DFT results

When amorphous CoNiTa (atomic ratio Co:Ni:Ta = 70:19:11) is calculated with r²SCAN (remark: a learned potential made the glass), the density is 10.318 g/cm³, the mean coordination is 12.475, the mean bond length is 2.546 Å and the formation energy is 0.064 eV/atom.